First-principles data

With r²SCAN, we obtain for HfCu2TeSe2 [C2/m] a K/μ of 1.92, a compressional wave velocity of 3.25 km s⁻¹, a shear sound velocity of 1.80 km s⁻¹, an average elastic wave velocity v_m of 2.01 km s⁻¹, a Debye temperature (Θ_D) of 210 K and a κ_min of 0.47 W/m·K.

With r²SCAN, we obtain for AlMo4Ti [C2/m] (remark: metallic, and in good metals electrons carry most of the heat) a K/μ of 2.51, a compressional wave velocity of 6.06 km s⁻¹, a shear sound velocity of 3.09 km s⁻¹, an average elastic wave velocity v_m of 3.46 km s⁻¹, a Debye temperature (Θ_D) of 413 K and a κ_min of 1.1 W/m·K.

With r²SCAN, we obtain for Mn5Ge [Cmmm] (remark: metallic, and in good metals electrons carry most of the heat) a K/μ of 1.44, a compressional wave velocity of 4.50 km s⁻¹, a shear sound velocity of 2.70 km s⁻¹, an average elastic wave velocity v_m of 2.99 km s⁻¹, a Debye temperature (Θ_D) of 370 K and a κ_min of 0.95 W/m·K.

With r²SCAN, we obtain for Zn6TiMg5 [Cmmm] (remark: metallic, and in good metals electrons carry most of the heat) a K/μ of 2.05, a compressional wave velocity of 4.85 km s⁻¹, a shear sound velocity of 2.64 km s⁻¹, an average elastic wave velocity v_m of 2.94 km s⁻¹, a Debye temperature (Θ_D) of 342 K and a κ_min of 0.86 W/m·K.

With r²SCAN, we obtain for Nb3ScCa4N8 [R-3m] (remark: metallic, and in good metals electrons carry most of the heat) a K/μ of 1.33, a compressional wave velocity of 8.76 km s⁻¹, a shear sound velocity of 5.37 km s⁻¹, an average elastic wave velocity v_m of 5.93 km s⁻¹, a Debye temperature (Θ_D) of 765 K and a κ_min of 2.0 W/m·K.

Calculations on Ga4PtRh3Sr2 [P-4m2] with r²SCAN (remark: metallic, and in good metals electrons carry most of the heat) yield a K/μ of 3.10, a compressional wave velocity of 4.30 km s⁻¹, a shear sound velocity of 2.04 km s⁻¹, an average elastic wave velocity v_m of 2.30 km s⁻¹, a Debye temperature (Θ_D) of 256 K and a κ_min of 0.65 W/m·K.

Calculations on InYLa2O6 [P21/c] with r²SCAN yield a K/μ of 2.41, a compressional wave velocity of 6.00 km s⁻¹, a shear sound velocity of 3.10 km s⁻¹, an average elastic wave velocity v_m of 3.47 km s⁻¹, a Debye temperature (Θ_D) of 422 K and a κ_min of 1.1 W/m·K.

With r²SCAN, we obtain for Pt5Rh4Ru [P4/mmm] (remark: metallic, and in good metals electrons carry most of the heat) a K/μ of 2.18, a compressional wave velocity of 4.97 km s⁻¹, a shear sound velocity of 2.65 km s⁻¹, an average elastic wave velocity v_m of 2.96 km s⁻¹, a Debye temperature (Θ_D) of 361 K and a κ_min of 0.96 W/m·K.

Calculations on Ni2AgS3 [P-3m1] with r²SCAN yield a K/μ of 2.80, a compressional wave velocity of 4.44 km s⁻¹, a shear sound velocity of 2.18 km s⁻¹, an average elastic wave velocity v_m of 2.45 km s⁻¹, a Debye temperature (Θ_D) of 288 K and a κ_min of 0.76 W/m·K.

With r²SCAN, we obtain for cubic NiAs2 (remark: metallic, and in good metals electrons carry most of the heat) a K/μ of 1.68, a compressional wave velocity of 5.59 km s⁻¹, a shear sound velocity of 3.22 km s⁻¹, an average elastic wave velocity v_m of 3.57 km s⁻¹, a Debye temperature (Θ_D) of 423 K and a κ_min of 1.1 W/m·K.

With r²SCAN, we obtain for TiMgN2 [Pnma] a K/μ of 2.02, a compressional wave velocity of 8.91 km s⁻¹, a shear sound velocity of 4.86 km s⁻¹, an average elastic wave velocity v_m of 5.42 km s⁻¹, a Debye temperature (Θ_D) of 717 K and a κ_min of 2.0 W/m·K.

Calculations on Cu2Ca [P6/mmm] with r²SCAN (remark: metallic, and in good metals electrons carry most of the heat) yield a K/μ of 2.31, a compressional wave velocity of 4.41 km s⁻¹, a shear sound velocity of 2.31 km s⁻¹, an average elastic wave velocity v_m of 2.58 km s⁻¹, a Debye temperature (Θ_D) of 286 K and a κ_min of 0.70 W/m·K.

With r²SCAN, we obtain for Zn5CuTi4 [P4/mmm] (remark: metallic, and in good metals electrons carry most of the heat) a K/μ of 1.73, a compressional wave velocity of 5.65 km s⁻¹, a shear sound velocity of 3.23 km s⁻¹, an average elastic wave velocity v_m of 3.59 km s⁻¹, a Debye temperature (Θ_D) of 435 K and a κ_min of 1.1 W/m·K.

Calculations on Cu2Yb [Imma] with r²SCAN (remark: metallic, and in good metals electrons carry most of the heat) yield a K/μ of 2.35, a compressional wave velocity of 3.58 km s⁻¹, a shear sound velocity of 1.86 km s⁻¹, an average elastic wave velocity v_m of 2.08 km s⁻¹, a Debye temperature (Θ_D) of 240 K and a κ_min of 0.61 W/m·K.

With r2SCAN+rVV10, we obtain for GaLa5Te4 [I4/m] (remark: metallic, and in good metals electrons carry most of the heat) a K/μ of 1.89, a compressional wave velocity of 3.92 km s⁻¹, a shear sound velocity of 2.18 km s⁻¹, an average elastic wave velocity v_m of 2.43 km s⁻¹, a Debye temperature (Θ_D) of 225 K and a κ_min of 0.44 W/m·K.

Calculations on ZnCu8Sc3 [R3m] with r²SCAN (remark: metallic, and in good metals electrons carry most of the heat) yield a K/μ of 2.47, a compressional wave velocity of 5.19 km s⁻¹, a shear sound velocity of 2.66 km s⁻¹, an average elastic wave velocity v_m of 2.98 km s⁻¹, a Debye temperature (Θ_D) of 367 K and a κ_min of 1.0 W/m·K.

Calculations on C16H10CdN6S2 [P-1] with r2SCAN+rVV10 yield a K/μ of 1.98, a compressional wave velocity of 4.20 km s⁻¹, a shear sound velocity of 2.31 km s⁻¹, an average elastic wave velocity v_m of 2.57 km s⁻¹, a Debye temperature (Θ_D) of 345 K and a κ_min of 0.99 W/m·K.

With r2SCAN+U, we obtain for WScCa2O6 [C2/m] a K/μ of 2.10, a compressional wave velocity of 7.07 km s⁻¹, a shear sound velocity of 3.81 km s⁻¹, an average elastic wave velocity v_m of 4.25 km s⁻¹, a Debye temperature (Θ_D) of 550 K and a κ_min of 1.5 W/m·K.

Calculations on SnZrSc2N [P4/mmm] with r²SCAN (remark: metallic, and in good metals electrons carry most of the heat) yield a K/μ of 2.35, a compressional wave velocity of 5.84 km s⁻¹, a shear sound velocity of 3.04 km s⁻¹, an average elastic wave velocity v_m of 3.41 km s⁻¹, a Debye temperature (Θ_D) of 388 K and a κ_min of 0.97 W/m·K.

Calculations on EuFe2Si2 [I4/mmm] with r²SCAN (remark: metallic, and in good metals electrons carry most of the heat) yield a K/μ of 1.40, a compressional wave velocity of 5.21 km s⁻¹, a shear sound velocity of 3.15 km s⁻¹, an average elastic wave velocity v_m of 3.48 km s⁻¹, a Debye temperature (Θ_D) of 409 K and a κ_min of 1.0 W/m·K.

Calculations on Sn4Ga2Ba3 [C2/m] with r²SCAN (remark: metallic, and in good metals electrons carry most of the heat) yield a K/μ of 1.42, a compressional wave velocity of 3.62 km s⁻¹, a shear sound velocity of 2.18 km s⁻¹, an average elastic wave velocity v_m of 2.41 km s⁻¹, a Debye temperature (Θ_D) of 223 K and a κ_min of 0.43 W/m·K.

Calculations on VCr2B2 [P4/mbm] with r²SCAN (remark: metallic, and in good metals electrons carry most of the heat) yield a K/μ of 1.41, a compressional wave velocity of 9.53 km s⁻¹, a shear sound velocity of 5.75 km s⁻¹, an average elastic wave velocity v_m of 6.36 km s⁻¹, a Debye temperature (Θ_D) of 907 K and a κ_min of 2.7 W/m·K.

Calculations on Li2CdSb [Fm-3m] with r²SCAN (remark: metallic, and in good metals electrons carry most of the heat) yield a K/μ of 4.02, a compressional wave velocity of 3.12 km s⁻¹, a shear sound velocity of 1.35 km s⁻¹, an average elastic wave velocity v_m of 1.52 km s⁻¹, a Debye temperature (Θ_D) of 169 K and a κ_min of 0.45 W/m·K.

Calculations on ordered Zr0.5Ti2.5N2 [C2/m] with r²SCAN (remark: metallic, and in good metals electrons carry most of the heat) yield a K/μ of 1.76, a compressional wave velocity of 8.32 km s⁻¹, a shear sound velocity of 4.74 km s⁻¹, an average elastic wave velocity v_m of 5.26 km s⁻¹, a Debye temperature (Θ_D) of 687 K and a κ_min of 1.9 W/m·K.